Computed values

At the r²SCAN-D4/SMD//B3LYP-D4 level, the Si-Si bond of Si(OH)2-Si on an edge of an H-terminated ten-atom silicon cluster (a (100) surface model), oxidized by H2O2 in the presence of NH3 in water (microsolvated by 3 additional waters, 1 M etchant with its components preassociated, oxidation via a stepwise route) (remark: this method missed its lab check) shows a Gibbs free energy barrier at 25 °C (largest rise from the reactants or any preceding minimum) of 36.4 kJ mol⁻¹ and a log10 k (Eyring, per bond, k in s⁻¹, 25 °C, 1 M preassociated etchant) of 6.4.
According to ωB97M-V/C-PCM//B3LYP-D4, aqueous H3O⁺-assisted acid hydrolysis of the Si-H bond in the Si model cluster SiH2(SiH3)-H (reactants plus 3 explicit H2O, etchant conc. 1 M, direct non-adduct route) (remark: this method missed its lab check; probably too high, as the hydronium must stay beside the bond) has a Gibbs free energy barrier at 25 °C (largest rise from the reactants or any preceding minimum) of 132.8 kJ mol⁻¹ and a log10 of the Eyring rate constant per bond (s⁻¹) at 25 °C and 1 M etchant of -10.5.